PBE gives rhombohedral NaLiSb2F12 in R-3m, rhombohedral (-0.8% biaxial strain in the (10-10) plane) an average volume per atom of 17 Å3/atom.
LDA predicts that Co4BC in I422 has a calculated band gap E_g of 0.0 eV.
PBEsol gives Ta2Mo2Ge3Si5 in Amm2 a formation energy from the elements of -0.4 eV atom⁻¹.
PBE predicts that B2 MgSc in Pm-3m, cubic has a density of states N(E) averaged over approximately E_F ± 0.2 eV of 1.226 states/eV per atom and a Fermi velocity averaged over the Fermi surface of 3.116 10⁵ m/s.
MACE-MPA-0 (machine-learned potential) gives rhombohedral RbSn2As3O12 in R-3, rhombohedral a lowest ω_opt(Γ) (< 0 if imaginary) of 44.43 cm^-1.
PBEsol predicts that β-copper(II) diphosphate in C2/m, monoclinic (+0.5% biaxial strain in the (100) plane) (remark: not the ground state) has a calculated band gap E_g of 0.0 eV.
HSEsol predicts that orthorhombic ZnMoS in Pnma, orthorhombic (on the lattice of ZnBiS) has a calculated E_g (direct) of 0.563 eV.
PET-OMAD-S (machine-learned potential) gives monoclinic TiMoS5 in Pm, monoclinic a formation energy from the elements of -0.5 eV atom⁻¹.
PBE gives trigonal ordered Hg0.25Zn0.75S in P3m1, trigonal (+1.5% biaxial strain in the (0001) plane) (remark: doubtful) a direction-averaged optical dielectric constant of 6.886 and a mean long-wavelength refractive index of 2.624.
r2SCAN gives CsTlCl3 in Fm-3m (+2% uniaxial strain along [111]) a CBM effective mass of 0.29 m_e.
PBEsol gives rhombohedral Mg2Hg2TeSe3 in R3m, rhombohedral a lowest ω_opt(Γ) (< 0 if imaginary) of 18.00 cm^-1.
PW91 gives a sheet of BiCl3 an EA of 4.5 eV.
PBE gives tetragonal CuCd2GaS4 in I-42m, tetragonal (-1.2% biaxial strain in the (100) plane) (remark: without LO-TO splitting) a highest-frequency Γ mode without LO–TO splitting of 311 cm^-1.
SevenNet-l3i5+D3(BJ) (machine-learned potential) gives Bi2SSeTe in R3m (+0.5% biaxial strain in the (0001) plane) an average volume per atom of 29 Å3/atom.
PET-MAD-S 1.6 (machine-learned potential) gives rhombohedral Li8HfO6 in R-3, rhombohedral an average volume per atom of 9 Å3/atom.
PBEsol gives Pb2SeTe in R-3m (on the lattice of Sn2SeTe) a c33 of 86.28 GPa, a c44 of 62.16 GPa, a Poisson's ratio (Hill) of 0.291, a longitudinal wave velocity of the polycrystalline aggregate of 3.518 km s⁻¹, a S-wave velocity of the polycrystalline material of 1.910 km s⁻¹ and a Debye temperature Θ_D from the average sound velocity of 207.5 K.
PET-OMat-S (machine-learned potential) gives InGaPAs in Pmm2 a Debye temperature Θ_D from the average sound velocity of 298.6 K.
rev-vdW-DF2 predicts that hexagonal ordered W0.5Mo0.5Te2 in P-6m2, hexagonal has a G_H of 32.14 GPa, a Young's modulus (Voigt–Reuss–Hill average) of 76.18 GPa, a c11 of 129.8 GPa, a c12 of 28.42 GPa and a c13 of 11.90 GPa.
PBEsol gives tetragonal Fe5Co2PtNi2 in P4/mmm, tetragonal (at 6 GPa) a magnetic moment of 1.9 μ_B/atom.
PBEsol gives monoclinic Hf2TaNi2Si3 in Cm, monoclinic (-2.4% biaxial strain in the (001) plane, other dimensions held) a mean nearest-neighbor separation of 2.372 angstrom, a smallest first-neighbour distance of tantalum of 2.592 angstrom and a distance from tantalum to the furthest atom in its first coordination sphere of 3.382 angstrom.
PET-MAD-S 1.6+D3(BJ) (machine-learned potential) gives Bi2Sb2Se3Te3 in Cm a G_H of 17.90 GPa and a Young's modulus (Voigt–Reuss–Hill average) of 45.47 GPa.
HSE06 predicts that trigonal Ba2CaTi3O9 in P-3m1, trigonal has a calculated band gap E_g of 3.3 eV.
SCAN gives orthorhombic Ag5InSnSb in Pmm2, orthorhombic (remark: doubtful: it includes the strain energy of another functional's geometry) a formation energy from the elements of 0.1 eV atom⁻¹.
PBE predicts that LaMn4Al8 in I4/mmm has a lattice constant a of 8.981 angstrom and a c lattice constant of 5.076 angstrom. Experimentally, it has a = 9.02, c = 5.16 Å (ThMn12 type).